Computed values

Heusler MnNi2Sb (Fm-3m) was studied in DFT (PBEsol), where its unit-cell parameter a equals 5.970 Å. Measurements on it find a = 6.013 Å (Cu2AlMn type (L21)).

Within DFT (r2SCAN), FePt2Ni8 (C2/m) is found to have a D(E) averaged from about 0.4 eV below to about 0.4 eV above E_F of 0.899 states/eV per atom, a spin polarization around the Fermi energy of -64.91 % and a highest spin moment of any atom of 3.202 Bohr magnetons.

Within DFT (r2SCAN), MoNi8 (I4/mmm) (remark: doubtful: it includes the strain energy of another functional's geometry) is found to have an E_form of 0.00 eV/atom.

VCl3 (R-3) was studied in MACE-MPA-0 (machine-learned potential) (remark: doubtful: it includes the strain energy of another functional's geometry), where its E_form equals -1.38 eV/atom. When it is measured, the formation enthalpy is -580.7 kJ/mol (298 K).

the InGa4PAs4(11-20) surface (R3m) (6.0 Å thick film) was studied in DFT (PBEsol), where its CBM depth below vacuum equals 4.83 eV.

Within SevenNet-0 (machine-learned potential), a neutral Vac_P center in BaFeP (P4/nmm) (relative to the pure elements, supercell of 24 atoms) (remark: doubtful: it relaxed to a cell whose proportions differ from the given one's by over 8%) is found to have a formation enthalpy of 4.04 eV.

Within DFT (PBEsol), a (001) film of MgScNi (about 8 Å thick (on the ordered crystal's own axes), with In for the outermost Mg) is found to have a D(E) averaged from about 0.2 eV below to about 0.2 eV above E_F of 0.642 states/eV per atom.

the Ca3Y(101) surface (P4/nmm) (11.1 Å thick film) was studied in DFT-LDA, where its D(E) averaged from about 0.2 eV below to about 0.2 eV above E_F equals 1.528 states/eV per atom.